Simulation summary

InNaCl2F2 [P2/c, no. 13] | r2SCAN+rVV10 | volume per atom 18.8 Å3/atom
Co7TaP2 [I4/mmm, no. 139] | r²SCAN | volume per atom 11.4 Å3/atom
In2La [P6/mmm, no. 191] | r²SCAN | volume per atom 28.3 Å3/atom
PdSrGe [Pnma, no. 62] | r²SCAN | volume per atom 21.9 Å3/atom